Computed values

Compound; Case; Theory; Closest Hf···Ru contact, Hf of the molecule to Ru of the surface [Å]; Closest N···Ru contact, N of the molecule to Ru of the surface [Å]; Shortest distance from the molecule's Hf to an inhibitor's N [Å]; Vertical distance of the precursor's Hf above the undisturbed layer's highest heavy atom [Å]; q_Bader of the adsorbed molecule [e]
clean Ru(0001) surface; "tetrakis(dimethylamido)hafnium adsorbed on a full inhibitor layer of pentanenitrile (bound by BuCN → C5H8N* + ½ H2; 2.5 per nm²), less one molecule per cell,, 1.57 nm² cell"; r2SCAN+rVV10; 3.44; 2.23; 2.29; 0.3; 0.20